| crystal | system | method | remark | result |
|---|---|---|---|---|
| dried amorphous SiO₂ slab with a free OH coverage of 1.4 per nm² and strained Si exposed at the surface | band of the O-H stretch of OH bonded to Si (one mode per cell) at the reacting site before the step O-H* + HfCl4 → O-HfCl3* + HCl, 1.5 nm² cell | PBEsol | not checked against measurements; one small patch, and a learned potential made the glass | integrated IR absorption intensity per cell, polarised along the surface normal 6.5 km/mol |
| β-phase Si₃N₄ (0001) surface with areal densities of 6.0 NH₂/nm² and 6.0 NH/nm² | band of the umbrella of CH3 bonded to O (3 modes per cell) at the reacting site after the step N-H* + Hf(OMe)4 → N-Hf(OMe)3* + MeOH, 1.5 nm² cell | rev-vdW-DF2 | not checked against measurements; the product may have lower forms | integrated IR absorption intensity per cell, polarised along the surface normal 2.2 km/mol |
| AlN(10-10), with one NH2 on each top Al and one H on each top N | band of the N-H stretch of hydrogen-bonded NH bonded to three Al (one mode per cell) at the reacting site after the step N-H* + MoO2Cl2 → N-MoO2Cl* + HCl, 0.9 nm² cell | PBEsol | not checked against measurements; the product may have lower forms | integrated IR absorption intensity per cell, polarised along the surface normal 110 km/mol |
| otherwise H-terminated Si(110) | band of the bend of H bonded to two Si (one mode per cell) at the reacting site after the step SiH3* → SiH* + H2(g) (at two bonded surface atoms (Ge-SiH3 and Ge-H)), 1.3 nm² cell | PBEsol | not checked against measurements; the product may have lower forms; rough, from few k-points | in-plane infrared intensity Ix + Iy per cell 930 km/mol |